Computed values

1. monoclinic HfO2, calcium-lanthanum pair (Ca_Hf–La_Hf): PBE0 (remark: the host may rearrange around Ca_Hf–La_Hf(0); the host may rearrange around Ca_Hf–La_Hf(-1)) transition level ε(0/-) measured from the VBM 1.17 eV
2. hexagonal RbMgF3 (space group P63/mmc), interstitial Mg: r2SCAN with HSE06 band edges (remark: further charges may be stable) transition level ε(2+/+) measured from the VBM 6.80 eV, transition level ε(2+/+) measured down from the CBM 2.50 eV, transition level ε(+/0) measured from the VBM 8.09 eV, transition level ε(+/0) measured down from the CBM 1.20 eV